Computed values

r2SCAN run on amorphous InGaZnO4 cooled from the melt at 270 K/ps, Ga atom (bonded to 4 O; 3.86 Å from the defect) at interstitial H (charge -1; as H on metal; nearest metals Ga at 1.6 Å, Zn at 3.0 Å, In at 3.0 Å, Zn at 3.1 Å and Ga at 3.2 Å) (remark: such values missed their lab check; a learned potential made the glass; usually not the lowest form at this charge; includes a lasting rearrangement of the glass; the sign means little, as η is near 1) finished: ⁷¹Ga quadrupolar coupling constant C_Q = -18.4 MHz, electric field gradient asymmetry parameter = 0.97